r²SCAN gives D023 HfAl3 (I4/mmm) a plasma energy ħω_p of 4.66 eV, an rms Fermi velocity ⟨v_F²⟩^(1/2) of 7.30 ×10⁵ m/s, a figure of merit ρ_0λ of 17.8 ×10⁻¹⁶ Ω m², a smallest intraband plasma frequency of 3.67 eV, a largest intraband plasma frequency of 5.08 eV and a best-axis ρλ of 15.0 ×10⁻¹⁶ Ω m². r²SCAN predicts that cubic YCo4Zn (F-43m) has a plasma energy ħω_p of 4.20 eV, an rms Fermi velocity ⟨v_F²⟩^(1/2) of 3.00 ×10⁵ m/s, a figure of merit ρ_0λ of 9.90 ×10⁻¹⁶ Ω m² and a transport spin polarization P_t of 28 %.